When VZr4Ge3 in I4/mcm is calculated with r2SCAN+SOC (remark: doubtful: it includes the strain energy of another functional's geometry), the formation energy is -0.77 eV/atom. When InCdZn2Ca2Ba in R3m is calculated with PBEsol, the formation energy is -0.27 eV/atom. When Pd4Ni3Sn2 in C2/m is calculated with HSE06, the formation energy is -0.36 eV/atom. We ran MACE-MPA-0 (machine-learned potential) on Hg3S2Se in P-4m2 and found that its formation energy is -0.16 eV/atom.